Relaxed structures from a DFT study of CH2N adsorbed on Si-terminated Mo3Si(110) precovered with 11.8 N per nm²

They can include metastable forms and reference structures, such as a clean host or a free molecule. Learned potentials proposed many of the starting structures, and made any amorphous part.

A slab (CH2Mo48N17Si24), relaxed in rev-vdW-DF2 with the first 32 atoms held:
92
Lattice="11.9807 0 0 -3.9936 11.2955 0 0 0 25" pbc="T T F"
Si 5.99 0 6
Si 9.984 1.412 6
Si 1.997 2.824 6
Si 5.99 4.236 6
Si -1.997 5.648 6
Si 1.997 7.06 6
Si 5.99 8.472 6
Si -1.997 9.884 6
Mo 0.499 0.706 6.865
Mo 3.494 0.706 6.865
Mo -0.499 3.53 6.865
Mo 8.486 3.53 6.865
Mo 4.493 6.354 6.865
Mo 7.488 6.354 6.865
Mo 0.499 9.178 6.865
Mo 3.494 9.178 6.865
Mo 7.987 0.706 7.729
Mo 5.99 2.118 7.729
Mo 3.994 3.53 7.729
Mo 1.997 4.942 7.729
Mo 0 6.354 7.729
Mo -1.997 7.766 7.729
Mo 7.987 9.178 7.729
Mo 5.99 10.589 7.729
Mo 1.498 2.118 8.594
Mo 10.483 2.118 8.594
Mo 6.489 4.942 8.594
Mo 9.485 4.942 8.594
Mo 2.496 7.766 8.594
Mo 5.491 7.766 8.594
Mo -1.498 10.589 8.594
Mo 1.498 10.589 8.594
Si 3.994 1.46 9.401
Si 7.99 2.768 9.409
Si -0.018 4.265 9.432
Si 3.931 5.615 9.437
Si 7.994 7.067 9.444
Si 4.035 9.891 9.416
Si -0.035 8.475 9.493
Si 7.984 11.28 9.463
Mo 6.539 0.76 10.338
Mo 5.503 3.478 10.35
Mo 1.408 6.268 10.35
Mo 9.5 0.604 10.411
Mo -1.437 6.384 10.377
Mo -2.533 9.098 10.389
Mo 2.522 3.62 10.457
Mo 6.556 9.135 10.614
Mo 7.96 4.883 11.018
Mo 5.951 6.247 11
Mo 1.988 9.186 11.031
Mo 1.993 0.829 11.099
Mo -0.038 2.259 11.094
Mo 9.862 3.435 11.101
Mo 3.969 7.756 11.054
Mo 0.018 10.76 11.075
N 8.193 9.194 11.997
Mo 7.513 2.108 12.127
Mo 4.337 10.475 12.118
Mo 4.596 2.227 12.215
Mo 3.464 5.26 12.234
N 2.648 2.601 12.321
Mo 8.494 7.258 12.256
Mo 7.579 11.04 12.314
N -1.507 6.518 12.417
Mo -0.45 8.222 12.449
N 5.222 8.714 12.452
Mo -0.03 5.086 12.556
Si 1.942 7.2 12.755
Si 6.46 4.508 13.01
N 5.346 5.86 13.121
Si 1.847 10.607 13.112
N 4.354 0.188 13.248
N 1.468 0.421 13.247
N 9.237 2.874 13.227
N 8.082 5.336 13.177
N 1.496 8.837 13.233
Si 10.648 1.942 13.28
N 0.114 2.959 13.292
Si 6.17 7.48 13.305
N 7.319 0.151 13.424
N 1.945 5.556 13.436
Si -1.177 10.662 13.353
N 6.049 2.9 13.459
Si 9.633 4.579 13.539
Si 1.613 2.143 13.633
N 10.646 0.309 13.787
N -1.273 9.054 13.878
N 2.357 2.338 15.175
H 1.391 4.072 15.865
C 2.136 3.267 16.013
H 2.71 3.304 16.954

A slab (CH2Mo48N17Si24), relaxed in rev-vdW-DF2 with the first 32 atoms held:
92
Lattice="11.9807 0 0 -3.9936 11.2955 0 0 0 25" pbc="T T F"
Si 5.99 0 6
Si 9.984 1.412 6
Si 1.997 2.824 6
Si 5.99 4.236 6
Si -1.997 5.648 6
Si 1.997 7.06 6
Si 5.99 8.472 6
Si -1.997 9.884 6
Mo 0.499 0.706 6.865
Mo 3.494 0.706 6.865
Mo -0.499 3.53 6.865
Mo 8.486 3.53 6.865
Mo 4.493 6.354 6.865
Mo 7.488 6.354 6.865
Mo 0.499 9.178 6.865
Mo 3.494 9.178 6.865
Mo 7.987 0.706 7.729
Mo 5.99 2.118 7.729
Mo 3.994 3.53 7.729
Mo 1.997 4.942 7.729
Mo 0 6.354 7.729
Mo -1.997 7.766 7.729
Mo 7.987 9.178 7.729
Mo 5.99 10.589 7.729
Mo 1.498 2.118 8.594
Mo 10.483 2.118 8.594
Mo 6.489 4.942 8.594
Mo 9.485 4.942 8.594
Mo 2.496 7.766 8.594
Mo 5.491 7.766 8.594
Mo -1.498 10.589 8.594
Mo 1.498 10.589 8.594
Si 4.011 1.454 9.421
Si 7.998 2.758 9.414
Si 3.969 5.625 9.446
Si 7.996 7.066 9.43
Si 4.033 9.908 9.36
Si 7.968 11.263 9.434
Si -0.026 4.314 9.481
Si -0.021 8.448 9.492
Mo 6.566 0.715 10.331
Mo 5.538 3.457 10.329
Mo 9.508 0.57 10.39
Mo 2.576 3.56 10.412
Mo -1.496 6.441 10.418
Mo -2.511 9.112 10.409
Mo 1.42 6.264 10.546
Mo 6.652 9.15 10.598
Mo 3.921 7.83 10.904
Mo 1.955 0.745 10.995
Mo -0.068 2.233 11.035
Mo 7.923 4.911 11.029
Mo 1.955 9.197 11.039
Mo 9.797 3.434 11.123
Mo 5.953 6.373 11.109
Mo 0.025 10.757 11.069
Mo 4.408 10.399 12.047
Mo 4.526 2.16 12.097
Mo 3.543 5.184 12.06
N 8.208 9.196 12.057
Mo 7.449 2.04 12.194
N 5.437 8.415 12.169
Mo 8.419 7.267 12.327
Mo 7.654 11.062 12.348
Mo -0.237 5.155 12.51
N -1.606 6.636 12.479
Mo -0.49 8.31 12.525
N 1.728 5.981 12.744
N 3.009 3.36 12.87
Si 1.636 2.361 12.953
Si 6.437 4.468 13.038
Si 2.576 7.511 12.992
N 5.291 5.77 13.128
Si 1.916 10.659 13.072
N 4.437 0.259 13.22
N 8.018 5.318 13.21
N 1.48 8.886 13.212
N 1.589 0.623 13.256
Si 10.694 1.972 13.288
N 9.215 2.816 13.258
N 0.094 3.094 13.264
Si -1.117 10.799 13.329
N 7.435 0.091 13.419
N 6.06 2.863 13.473
Si 9.534 4.52 13.588
Si 5.761 7.437 13.672
N 10.763 0.36 13.838
N -1.253 9.215 13.924
N 3.893 7.747 14.335
C 3.631 8.212 15.501
H 2.598 8.418 15.813
H 4.441 8.428 16.211

A slab (CH2Mo48N17Si24), relaxed in rev-vdW-DF2 with the first 32 atoms held:
92
Lattice="11.9807 0 0 -3.9936 11.2955 0 0 0 25" pbc="T T F"
Si 5.99 0 6
Si 9.984 1.412 6
Si 1.997 2.824 6
Si 5.99 4.236 6
Si -1.997 5.648 6
Si 1.997 7.06 6
Si 5.99 8.472 6
Si -1.997 9.884 6
Mo 0.499 0.706 6.865
Mo 3.494 0.706 6.865
Mo -0.499 3.53 6.865
Mo 8.486 3.53 6.865
Mo 4.493 6.354 6.865
Mo 7.488 6.354 6.865
Mo 0.499 9.178 6.865
Mo 3.494 9.178 6.865
Mo 7.987 0.706 7.729
Mo 5.99 2.118 7.729
Mo 3.994 3.53 7.729
Mo 1.997 4.942 7.729
Mo 0 6.354 7.729
Mo -1.997 7.766 7.729
Mo 7.987 9.178 7.729
Mo 5.99 10.589 7.729
Mo 1.498 2.118 8.594
Mo 10.483 2.118 8.594
Mo 6.489 4.942 8.594
Mo 9.485 4.942 8.594
Mo 2.496 7.766 8.594
Mo 5.491 7.766 8.594
Mo -1.498 10.589 8.594
Mo 1.498 10.589 8.594
Si 3.99 1.46 9.42
Si 7.989 2.775 9.399
Si 0.002 4.28 9.436
Si 3.931 5.617 9.449
Si 7.977 7.072 9.449
Si 4.047 9.895 9.408
Si 7.95 11.263 9.431
Si -0.033 8.469 9.486
Mo 6.578 0.751 10.323
Mo 5.485 3.472 10.329
Mo 9.501 0.62 10.42
Mo 1.449 6.293 10.381
Mo -1.436 6.386 10.379
Mo -2.536 9.083 10.392
Mo 2.548 3.613 10.532
Mo 6.549 9.167 10.621
Mo 1.953 0.712 10.975
Mo -0.038 2.245 11.046
Mo 7.922 4.896 11.016
Mo 5.908 6.261 11.015
Mo 3.977 7.807 11.041
Mo 2.001 9.205 11.038
Mo 0.032 10.731 11.049
Mo 9.849 3.465 11.086
N 8.177 9.238 12.004
Mo 4.52 2.124 12.067
Mo 7.457 2.182 12.145
Mo 4.321 10.517 12.14
Mo 8.437 7.3 12.237
Mo 3.421 5.297 12.385
N -1.558 6.484 12.427
N 5.225 8.768 12.445
Mo 7.606 11.09 12.354
Mo 0.015 5.133 12.524
Mo -0.479 8.231 12.453
N 3.017 3.303 12.79
Si 1.941 7.251 12.786
Si 1.674 2.275 12.953
Si 6.426 4.552 13.039
N 5.314 5.916 13.146
Si 1.866 10.623 13.13
N 4.383 0.212 13.221
N 1.556 0.541 13.24
N 0.159 3.045 13.24
N 8.018 5.394 13.216
N 1.465 8.874 13.238
Si 10.683 2.031 13.279
N 9.28 2.987 13.275
Si 9.597 4.725 13.342
Si 6.154 7.536 13.311
Si -1.153 10.706 13.296
N 6.031 2.934 13.422
N 7.333 0.154 13.476
N 1.916 5.691 13.589
N 10.708 0.412 13.826
N -1.295 9.108 13.857
N -1.082 5.138 14.475
C -0.756 5.151 15.703
H 0.295 5.311 15.984
H -1.501 5.017 16.5

A slab (CH2Mo48N17Si24), relaxed in rev-vdW-DF2 with the first 32 atoms held:
92
Lattice="11.9807 0 0 -3.9936 11.2955 0 0 0 25" pbc="T T F"
Si 5.99 0 6
Si 9.984 1.412 6
Si 1.997 2.824 6
Si 5.99 4.236 6
Si -1.997 5.648 6
Si 1.997 7.06 6
Si 5.99 8.472 6
Si -1.997 9.884 6
Mo 0.499 0.706 6.865
Mo 3.494 0.706 6.865
Mo -0.499 3.53 6.865
Mo 8.486 3.53 6.865
Mo 4.493 6.354 6.865
Mo 7.488 6.354 6.865
Mo 0.499 9.178 6.865
Mo 3.494 9.178 6.865
Mo 7.987 0.706 7.729
Mo 5.99 2.118 7.729
Mo 3.994 3.53 7.729
Mo 1.997 4.942 7.729
Mo 0 6.354 7.729
Mo -1.997 7.766 7.729
Mo 7.987 9.178 7.729
Mo 5.99 10.589 7.729
Mo 1.498 2.118 8.594
Mo 10.483 2.118 8.594
Mo 6.489 4.942 8.594
Mo 9.485 4.942 8.594
Mo 2.496 7.766 8.594
Mo 5.491 7.766 8.594
Mo -1.498 10.589 8.594
Mo 1.498 10.589 8.594
Si 3.996 1.479 9.417
Si 7.968 2.777 9.388
Si 4.003 9.879 9.377
Si 7.975 11.246 9.4
Si -0.016 4.285 9.486
Si 3.936 5.676 9.498
Si 8.045 7.103 9.469
Si -0.024 8.447 9.476
Mo 6.576 0.752 10.314
Mo 5.468 3.507 10.336
Mo 9.474 0.548 10.388
Mo -1.445 6.378 10.378
Mo -2.453 9.127 10.442
Mo 2.521 3.605 10.488
Mo 1.452 6.242 10.538
Mo 6.629 9.163 10.518
Mo 1.963 0.717 10.98
Mo -0.082 2.171 10.992
Mo 7.959 4.914 11.01
Mo 6.007 6.323 11.037
Mo 1.955 9.176 10.993
Mo 0.034 10.786 11.032
Mo 9.781 3.381 11.075
Mo 3.956 7.871 11.085
Mo 7.793 10.866 12.026
Mo 4.494 2.202 12.094
Mo 7.406 2.164 12.133
N 5.486 8.728 12.232
Mo -0.231 4.83 12.358
Mo 3.584 5.214 12.363
N -1.451 6.566 12.399
Mo 8.523 7.345 12.38
Mo -0.618 8.395 12.461
Mo 4.903 10.67 12.506
N 1.56 5.774 12.743
Si 1.613 2.296 12.926
N 2.947 3.377 12.906
Si 1.982 7.441 12.876
Si 1.901 10.728 12.972
Si 10.579 1.689 13.094
Si 6.59 4.483 13.066
N 5.487 5.779 13.11
N 4.424 0.308 13.192
N 9.217 2.741 13.215
N -0.006 2.851 13.197
N 8.151 5.324 13.192
N 3.629 7.224 13.188
N 1.423 9.017 13.179
N 7.378 0.19 13.326
N 1.574 0.578 13.259
Si -1.102 10.814 13.378
N 6.074 2.909 13.48
Si 9.618 4.433 13.526
Si 5.325 7.485 13.502
N 10.448 0.026 13.582
N 7.662 8.033 13.8
N -1.201 9.241 13.984
C 6.614 8.057 14.772
H 6.424 9.074 15.163
H 6.799 7.359 15.607

A slab (Mo48N16Si24), relaxed in rev-vdW-DF2 with the first 32 atoms held:
88
Lattice="11.9807 0 0 -3.9936 11.2955 0 0 0 25" pbc="T T F"
Si 5.99 0 6
Si 9.984 1.412 6
Si 1.997 2.824 6
Si 5.99 4.236 6
Si -1.997 5.648 6
Si 1.997 7.06 6
Si 5.99 8.472 6
Si -1.997 9.884 6
Mo 0.499 0.706 6.865
Mo 3.494 0.706 6.865
Mo -0.499 3.53 6.865
Mo 8.486 3.53 6.865
Mo 4.493 6.354 6.865
Mo 7.488 6.354 6.865
Mo 0.499 9.178 6.865
Mo 3.494 9.178 6.865
Mo 7.987 0.706 7.729
Mo 5.99 2.118 7.729
Mo 3.994 3.53 7.729
Mo 1.997 4.942 7.729
Mo 0 6.354 7.729
Mo -1.997 7.766 7.729
Mo 7.987 9.178 7.729
Mo 5.99 10.589 7.729
Mo 1.498 2.118 8.594
Mo 10.483 2.118 8.594
Mo 6.489 4.942 8.594
Mo 9.485 4.942 8.594
Mo 2.496 7.766 8.594
Mo 5.491 7.766 8.594
Mo -1.498 10.589 8.594
Mo 1.498 10.589 8.594
Si 3.991 1.46 9.395
Si 7.985 2.771 9.41
Si -0.021 4.262 9.437
Si 3.934 5.619 9.434
Si 7.992 7.063 9.441
Si 4.032 9.894 9.415
Si -0.034 8.474 9.493
Si 7.985 11.278 9.47
Mo 6.527 0.767 10.342
Mo 1.414 6.263 10.349
Mo 9.493 0.607 10.412
Mo 5.496 3.484 10.357
Mo -1.434 6.378 10.372
Mo -2.533 9.08 10.379
Mo 2.524 3.617 10.451
Mo 6.554 9.143 10.607
Mo 7.961 4.887 11.021
Mo 5.952 6.247 10.998
Mo 1.986 9.187 11.028
Mo 1.989 0.853 11.142
Mo -0.045 2.244 11.085
Mo 9.861 3.436 11.098
Mo 3.973 7.759 11.054
Mo 0.011 10.765 11.071
N 8.194 9.193 11.986
Mo 7.514 2.115 12.129
Mo 4.329 10.477 12.117
Mo 4.602 2.248 12.241
Mo 3.473 5.263 12.237
N 2.651 2.572 12.287
Mo 8.506 7.262 12.26
Mo 7.579 11.037 12.316
N -1.502 6.511 12.413
Mo -0.444 8.216 12.432
Mo -0.029 5.074 12.54
N 5.226 8.724 12.451
Si 1.946 7.201 12.753
Si 6.462 4.515 13.017
N 5.352 5.87 13.124
Si 1.837 10.607 13.109
N 1.459 0.402 13.205
N 9.234 2.875 13.226
N 0.113 2.96 13.23
N 8.084 5.339 13.179
N 1.491 8.836 13.228
N 4.341 0.186 13.258
Si 10.647 1.943 13.281
Si 6.178 7.487 13.294
Si -1.185 10.642 13.338
N 7.308 0.156 13.416
N 1.945 5.541 13.415
N 6.051 2.91 13.474
Si 9.632 4.578 13.539
Si 1.638 2.176 13.732
N 10.644 0.313 13.787
N -1.286 9.034 13.863
